Simulation summary

[r2SCAN meta-GGA] SnGe11 (space group P-4m2), Al substituting for Ge (site 1 of 6), 1 in 44: substitution energy E_sub = 0.10 eV
[r2SCAN+SOC] MgCu6Al (space group P-6m2), Hg substituting for Al, 1 in 6 (remark: doubtful: it includes the strain energy of another functional's geometry): substitution energy E_sub = 1.18 eV
[r2SCAN meta-GGA] UIn3 (space group Pm-3m), Al_In defect, 1 of 24 replaced (remark: doubtful: it includes the strain energy of another functional's geometry): substitution energy E_sub = 0.22 eV
[GGA-PBEsol] MoIr5Al4 (space group P4/mmm) (remark: without LO-TO splitting): top zone-centre optical mode = 449 cm-1
[GGA-PBEsol] CeY3S6 (space group P21/m), (010) surface, 3.9 Å thick: surface energy per unit area = 0.57 J/m²
[r2SCAN meta-GGA] Ga2B2P3Sb (space group P1): theoretical width of the largest electronic gap close to EF = 0.684 eV, theoretical HOMO-LUMO gap = 0.684 eV
[r2SCAN-L] Ti10PdPt (space group C2/m) (remark: doubtful: it includes the strain energy of another functional's geometry): formation energy referenced to the Cmmm phases of Ti5Pd and Ti5Pt = -2.082 meV per atom
[vdW-DF3-opt2] LaCu2GeSi (space group I4mm), Cu_La^0 defect, simulation box of 25 atoms: N(E) within ~0.4 eV of EF = 0.331 states/eV per atom
[r2SCAN meta-GGA] MgLa2SiO6 (space group I4/m): cell volume per atom = 11.0 Å³/atom
[GGA-PBEsol] ZnBi2F8 (space group C2/m): cell volume per atom = 14.4 Å³/atom
[GGA-PBEsol] Nb2IrPd, film with its surfaces parallel to the (110) planes, with a thickness of about 8 Å: theoretical Eg = 0.00 eV
[HSEsol] Sc4GeS2 (space group P21/m), neutral Sc vacancy (next to 2 Ge, 3 S and 1 Sc), 28-atom cell: N(E) within ~0.4 eV of EF = 0.452 states/eV per atom
[v2-sregTM] Sr6S5Se (space group C2/m), (010) surface, 6.4 Å thick: valence band maximum below the vacuum level = 3.80 eV
[r2SCAN meta-GGA] RhNi4 (space group I4/m), (110) surface, 4.0 Å thick: WF = 4.17 eV
[HISS+SOC] Ta2RuPt (space group I4/mmm), (100) surface, 4.0 Å thick: theoretical Eg = 0.00 eV
[GGA-PBEsol] LaBiO4 (space group C2/c): cell volume per atom = 14.7 Å³/atom
[optB88-vdW] RuNi3Si8 (space group Fmmm): N(E) within ~0.4 eV of EF = 0.229 states/eV per atom
[GGA-PBEsol] WMo2CrN4 (space group P-6m2), V_W^0 defect, simulation box of 32 atoms: N(E) within ~0.4 eV of EF = 0.498 states/eV per atom
[HSE06 hybrid DFT] V3Mo (space group Fm-3m), (110) surface, 8.5 Å thick: theoretical Eg = 0.00 eV
[GGA-PBEsol] AgTeCl2F4 (space group I4/mmm) (remark: doubtful: the cell and its end members may not have kept one structure): formation energy referenced to the Fm-3m phases of AgTeF6 and AgTeCl6 = -6.208 meV per atom
[GGA-PBEsol] Yb3InC (space group Pm-3m): N(E) within ~0.4 eV of EF = 5.134 states/eV per atom
[PET-OMAD-S (machine-learned potential)] TiWAg3Al3 (space group Pmmm): cell volume per atom = 16.0 Å³/atom
[HSE12s] YIrSn (space group Pnma), (001) surface, 15.9 Å film: WF = 3.37 eV
[HSE06 hybrid DFT] Ti2WRu (space group P4/mmm), (110) surface, 4.3 Å thick: WF = 4.16 eV
[r2SCAN meta-GGA] BaBe2ZnB2O6F2 (space group P-3), neutral B-on-Be antisite, 42-atom cell, from the pure elements: E_form = 4.92 eV
[mBEEF] CaV4O8 (space group P1), neutral O interstitial, 26-atom cell, from the pure elements (remark: doubtful: it includes the strain energy of another functional's geometry): E_form = -0.78 eV
[GGA-PBEsol] Ba2VS4 (space group I4/mmm): lowest Γ-point phonon frequency excluding acoustic modes (imaginary reported as negative) = 71.01 cm-1
[SOGGA11] TiRhPdCu (space group Pmmm), neutral Ti vacancy, 32-atom cell, from the pure elements (remark: doubtful: it includes the strain energy of another functional's geometry): E_form = 2.59 eV
[HSE03] TaCo2Al5 (space group I4/mmm), (100) surface, 3.9 Å thick (remark: doubtful: it includes the strain energy of another functional's geometry): surface energy per unit area = 1.89 J/m²
[HSE06 hybrid DFT] AgIn4 (space group I4/m): N(E) within ~0.2 eV of EF = 0.406 states/eV per atom
[GAM] Ba4IrCuZn2 (space group P-6m2), (11-20) surface, 8.9 Å thick: WF = 2.59 eV
[HSE06 hybrid DFT] CrMnSe4, Mn_Cr^0 defect in a sheet, simulation box of 36 atoms (remark: doubtful: this k-mesh is coarse for a metal): WF = 5.93 eV